Simulation summary

At the DFT-r2SCAN level, the (31-2) face of Sc2Zr3C4 (space group C2/m) (Sc-terminated, with Zr3C4 beneath) shows a Δz of surface Sc (positive away from the slab center) of -0.03 angstrom.
At the DFT-r2SCAN level, the (100) face of NiPdGe (space group P4/nmm) (NiPdGe-terminated, with NiPdGe beneath) shows a Δz of surface Ni (positive away from the slab center) of -0.07 angstrom, a Δz of surface Pd (positive away from the slab center) of -0.26 angstrom and a Δz of surface Ge (positive away from the slab center) of 0.04 angstrom.
According to DFT-r2SCAN, the (010) face of MnCo3Ga2 (space group Cmmm) (Co-terminated, with Ga beneath) has a Δz of surface Co (positive away from the slab center) of -0.04 angstrom.
According to DFT-r2SCAN, the (100) face of SrCaZnAsP (space group Cmc2_1) (SrCaZnAsP-terminated, with SrCaZnAsP beneath) has a Δz of surface Ca (positive away from the slab center) of -0.23 angstrom, a Δz of surface As (positive away from the slab center) of 0.17 angstrom, a Δz of surface Sr (positive away from the slab center) of -0.06 angstrom, a Δz of surface Zn (positive away from the slab center) of -0.08 angstrom and a Δz of surface P (positive away from the slab center) of -0.10 angstrom.
According to DFT-r2SCAN, the (100) surface of CsVO2(SeO3) (space group P21) (ending in Cs over O, O, half a plane of O, V and Se) has a Δz of surface Cs (positive away from the slab center) of -0.18 angstrom.
According to DFT-r2SCAN, the (10-10) surface of RhCu2 (space group P-3m1) (ending in Cu over Rh) has a Δz of surface Cu (positive away from the slab center) of -0.27 angstrom.
According to DFT-r2SCAN, the (001) surface of Ba4InIr3O12 (space group C2/m) (ending in half a plane of In over O) has a Δz of surface In (positive away from the slab center) of 0.20 angstrom.
According to r2SCAN+rVV10, the (01-12) face of LuNb6Cl18 (space group R-3) (terminated by 2 Cl, with Cl beneath) has a Δz of surface Cl (positive away from the slab center) of 0.04 angstrom.
At the r2SCAN+rVV10 level, the (10-1) face of Ba2TiSe4 (space group P2_1/m) (Ba-terminated, with Se beneath) shows a Δz of surface Ba (positive away from the slab center) of -0.18 angstrom.
At the r2SCAN+rVV10 level, the (001) face of lutetium oxybromide (space group P4/nmm) (Br-terminated, with Lu beneath) shows a Δz of surface Br (positive away from the slab center) of 0.02 angstrom.
According to r2SCAN+rVV10, the (0001) face of Tl2Pb(SeO4)2 (space group R-3m) (Tl-terminated, with 3 O beneath) has a Δz of surface Tl (positive away from the slab center) of -0.11 angstrom.
At the DFT-r2SCAN level, the (110) face of CuNbO3 (space group C2/m) (O-terminated, with O and Cu beneath) shows a Δz of surface O (positive away from the slab center) of 0.07 angstrom.
At the DFT-r2SCAN level, the (110) face of Lu2Ta2O7 (space group Fd-3m) (terminated by a half-occupied layer of O, with a half-occupied layer of LuTa, a half-occupied layer of O and LuTaO3 beneath) shows a Δz of surface O (positive away from the slab center) of -0.14 angstrom.
At the r2SCAN+U level, the (110) face of CaV2O4 (space group C222_1) (O-terminated, with 2 V beneath) shows a Δz of surface O (positive away from the slab center) of 0.23 angstrom.
According to DFT-r2SCAN, the (101) face of Nb4NiP (space group P4/mcc) (terminated by 2 Nb, with NiP beneath) has a Δz of surface Nb (positive away from the slab center) of -0.21 angstrom.
According to DFT-r2SCAN, the (11-1) surface of LaAgW2O8 (space group C2/m) (ending in O over O) has a Δz of surface O (positive away from the slab center) of 0.12 angstrom.